Calculated properties

reaction Si3H8* → SiH3SiH2SiH2* + H* on Si-terminated C54-TiSi2(111) precovered with 3.9 (Cp) per nm², 1.82 nm² cell by optB88-vdW//rev-vdW-DF2 (remark: the same calculation in rev-vdW-DF2 missed its lab check on clean surfaces' barriers; the layer has a lower arrangement that the search missed; the barrier may be too high, as the path starts above the reactants' lowest state; the barrier may be too low, as DFT didn't follow the whole path) -> saddle-point energy with respect to the gaseous reactant 1.16 eV
isolated Al adatom on an unsupported GaTe monolayer by dielectric-dependent range-separated hybrid r²SCAN (remark: the same atoms are lower as another defect; such values missed their lab check) -> (+1/0) defect level above the top of the valence band 1.95 eV, (+1/0) defect level below the bottom of the conduction band 0.88 eV, defect level ε(+1/0) with respect to the vacuum level -4.14 eV